Computed values

With r2SCAN+rVV10, we obtain for a cubic TbZn(110)/cubic ScSb(100) stack a work of separation of 1.60 J m-2, a shortest film–substrate distance of 2.77 angstrom and a contact potential difference of -0.616 eV.